Computed values

[harmonic transition-state theory on RPBE//rev-vdW-DF2] CH2OH* → HCHO* + H* on the Al-terminated D0₂₃ ZrAl3(110) surface: log10(k1/s⁻¹), forward step, T = 200 °C = 4.5, log10(k1/s⁻¹), forward step, T = 300 °C = 5.9, log10(k1/s⁻¹), forward step, T = 400 °C = 6.9, base-10 logarithm of the per-site reverse rate constant in s⁻¹ at 300 °C and unit coverages = 1.8